{"formula": "reaction Ru(Cp)* → Ru(cyclo[CCHCHCHCH])* + H* on Ru(0001)", "xc": "harmonic transition-state theory on r2SCAN+rVV10//rev-vdW-DF2", "remark": "the same calculation in rev-vdW-DF2 missed its lab check on barriers; an adsorbate's ring lies on the surface, and has nearly left its metal", "log₁₀(k_−1/s⁻¹), reverse step, per site with θ = 1 for each reacting adsorbate, T = 300 °C": 2.1}
{"formula": "interstitial hydrogen in amorphous indium tungsten oxide (In:W = 14:1)", "case": "charge +1, hydroxyl O bonded to In at 2.16, 2.31 and 2.36 Å, next O at 2.4 Å from H", "xc": "r2SCAN", "remark": "a learned potential made the glass; this method's wavenumbers just missed their lab check", "O-H stretching mode frequency (harmonic) [cm-1]": 3669, "d(O–H) [Å]": 0.970, "Bader charge of the hydrogen atom [e]": 0.58}